Computed values

With r²SCAN, we obtain for RuTaAs (#216) (remark: doubtful) a CBM effective mass of 0.25 m₀.

Calculations on Sc5BN6 (P2/m) with r²SCAN yield a CBM effective mass of 0.24 m₀.